Calculated properties

NiAlNO [P4/nmm], (101) surface, 9.4 Å film; r²SCAN; surface formation energy 0.78 J/m²
AlIn₂Sb₃ [Pmmn], (100) surface, d_slab = 7.5 Å; PET-MAD-S 1.6 (machine-learned potential); surface formation energy 0.43 J/m²